DFT results

Compound; Space group; Case; Method; Mean outward shift of the defect site's first shell of neighbours [Å]; Largest shift of a host atom [Å]
Y2RhSi2; C2/m; neutral Y-on-Rh antisite, 30-atom cell; r2SCAN; 0.219; 0.306
V9W4; R-3m; neutral v_W center (16-fold site), supercell size: 52 atoms; r2SCAN; -0.001; 0.126